First-principles data

Q: What does r2SCAN give for the (11-20) surface of CoAuIn (P3m1) (6.7 Å film) (remark: doubtful: it includes the strain energy of another functional's geometry)?
A: The surface energy is 0.62 J/m².

Q: What does r²SCAN+SOC give for the U2W(100) surface (I4/mmm, No. 139) (film 8.5 angstroms in thickness)?
A: The work function is 3.28 eV.

Q: What does PBEsol give for CsAgS3 (C2/c, No. 15)?
A: The energy of formation is -0.48 eV per atom.

Task: estimate the PBEsol+DMFT result for the (100) surface of CrIr2Rh (I-4m2) (3.8 Å film).
Answer: largest lasting moment of a d shell in the paramagnet 4.207 μB and largest instantaneous moment of a d shell 4.319 μB

Q: What does PBEsol give for the CoCu2(001) surface (I4/mmm, No. 139) (film 11.0 angstroms in thickness)?
A: The mean distance to the nearest neighbour is 2.452 Å, the distance between the film's outermost nuclei is 9.048 Å and the shortest distance between two atoms is 2.452 Å.

Q: What does r²SCAN+rVV10 give for a substitutional Ru impurity at the Ir site in IrCoNi2Al4 (R-3m, No. 166) (site fraction 1/4)?
A: The density of states within about 0.4 eV of the Fermi level is 0.313 states/eV per atom, the spin polarisation near the Fermi level is -9.69 %, the net spin moment of the cell is 8.044 μB and the largest spin moment on one atom is 1.263 μB.

Task: estimate the r2SCAN result for a neutral O vacancy defect (next to 3 Mo) in ordered W0.5Mo0.5O2 (P-6m2, No. 187) (biaxially strained by +2% in the (0001) plane, supercell of 24 atoms, pure-element chemical potentials) (remark: doubtful: it includes the strain energy of another functional's geometry).
Answer: defect formation energy 4.63 eV

Task: estimate the HSE06 result for a neutral P antisite on the Zn site in Eu3Cu2Zn2P4 (P-3m1, No. 164) (33-atom host supercell).
Answer: density of states within about 0.4 eV of the Fermi level 0.233 states/eV per atom, spin polarisation near the Fermi level 65.65 %, net spin moment of the cell 62.14 μB and largest spin moment on one atom 6.904 μB

Q: What does vdW-DF3-opt1 give for the ordered Ba0.5Sr0.5WO4(100) surface (I-4m2, No. 119) (film 11.8 angstroms in thickness)?
A: The calculated band gap is 4.50 eV.

Q: What does PET-OMat-S (machine-learned potential) give for Sc4ZrRh (C2/m, No. 12)?
A: The lowest optical phonon at the zone centre (negative if imaginary) is 60.88 cm⁻¹.

Q: What does r²SCAN+rVV10 give for Sn4AsSeS2 (P2/m, No. 10)?
A: The density of states within about 0.4 eV of the Fermi level is 0.338 states/eV per atom.

Q: What does r2SCAN give for the WCo(10-10) surface (R-3m, No. 166) (film 6.2 angstroms in thickness)?
A: The surface energy is 2.76 J/m².